Simulation summary

Within r2SCAN+rVV10//rev-vdW-DF2, the reaction (CH3)2NNH2* → N(CH3)2* + NH2* on Mo(110) precovered with 4.5 N(CH3)2 per nm² (1.12 nm² cell) (remark: the same calculation in rev-vdW-DF2 missed its lab check on clean surfaces' barriers; the layer rearranges into a higher form than its reference, and a lower one may exist; any barrier to entering the layer is left out; only an estimate, as no saddle converged) is found to have a transition-state energy referenced to the vapour-phase reactant of 0.11 eV.
Within r2SCAN+rVV10//rev-vdW-DF2, the reaction Ru(C6H6)(tmm)* → Ru(CH2C(CH)CH2)(C6H6)* + H* on Ru(0001) precovered with 7.5 CO per nm² (1.59 nm² cell, tmm: trimethylenemethane) (remark: the same calculation in rev-vdW-DF2 missed its lab check on clean surfaces' barriers; any barrier to entering the layer is left out) is found to have a transition-state energy referenced to the vapour-phase reactant of -1.74 eV.
the reaction Ti(N(CH3)2)3(Cp)* → Ti(N(CH3)2)2(Cp)* + N(CH3)2* on Si-terminated C54-TiSi2(111) precovered with 13.2 H per nm² (periodic surface cell of 1.82 square nanometres) was studied in optB88-vdW//rev-vdW-DF2 (remark: the same calculation in rev-vdW-DF2 missed its lab check on clean surfaces' barriers; the surface itself rearranges; counts from the reactant's rearranged layer; the top may be too high, as its layer is in a higher form than the reactant's; the search may have missed a lower arrangement of the layer; may include a further rebuilding of the surface), where its transition-state energy referenced to the vapour-phase reactant equals 0.45 eV.
Within RPBE//rev-vdW-DF2, the reaction Sc(Me-amd)Cp2* → ScCp2* + Me-amd* on Al/Sc-terminated Al3Sc(111) precovered with 2.0 (Cp) per nm² (2.03 nm² cell, Me-amd: N,N'-dimethylacetamidinate) (remark: the barrier may be too high, as the path starts above the reactants' lowest state; the layer rearranges into a higher form than its reference, and a lower one may exist; DFT didn't follow the whole path) is found to have a transition-state energy referenced to the vapour-phase reactant of 3.83 eV.
the reaction Co(tmeda)Cl2* → Co(tmeda)Cl* + Cl* on Si-terminated CoSi2(111) precovered with 8.1 Cl per nm² (1.49 nm² cell, tmeda: tetramethylethylenediamine) was studied in optB88-vdW//rev-vdW-DF2 (remark: the same calculation in rev-vdW-DF2 missed its lab check on clean surfaces' barriers; the barrier may be far too high, as the path may not begin at the reactant's lowest pose; the surface itself rearranges; only an estimate, as no saddle converged), where its transition-state energy referenced to the vapour-phase reactant equals 0.83 eV.
Within r2SCAN+rVV10//rev-vdW-DF2, Zn(C2H5)Cl* dissociation into ZnCl* and C2H5* on Ir(111) (remark: the same calculation in rev-vdW-DF2 missed its lab check) is found to have a transition-state energy referenced to the vapour-phase reactant of -1.78 eV.
Within rev-vdW-DF2, the reaction Si3H8* → SiH3SiH2* + SiH3* on Si-terminated TaSi2(10-12) whose surface already holds 7.9 CH3O per nm² (periodic surface cell of 1.53 square nanometres) (remark: this method missed its lab check on clean surfaces' barriers; the layer has a lower arrangement that the search missed; the surface itself rearranges; counts from the reactant's rearranged layer; the top may be too high, as its layer is in a higher form than the reactant's; the search may have missed a lower arrangement of the layer; may include a further rebuilding of the surface; getting through the layer probably has a higher barrier; only an estimate, as no saddle converged) is found to have a transition-state energy referenced to the vapour-phase reactant of 1.13 eV.
the reaction N2H4* → NH2NH* + H* on Rh(111) precovered with 3.0 PF3 per nm² (1.01 nm² cell) was studied in RPBE//rev-vdW-DF2 (remark: any barrier to entering the layer is left out), where its transition-state energy referenced to the vapour-phase reactant equals 0.28 eV.